[dielectric-dependent range-separated hybrid r2SCAN] indium atom replacing silicon in a free-standing WSi2N4 monolayer: most stable charge with Fermi level in mid gap = -1 e, highest stable charge = 0.00 e, lowest stable charge = -2 e